compound; space group; functional; remark; mean electron effective mass [electron masses]
AlAsPY; P3m1, no. 156; r2SCAN meta-GGA; -; 0.17
CsB2NbO6; R-3m; DFT (PBEsol); doubtful; 1.06